With MACE-MPA-0 (machine-learned potential), we obtain for Ta (space group Fm-3m) an energy relative to the Cccm phase of 137.2 meV atom⁻¹.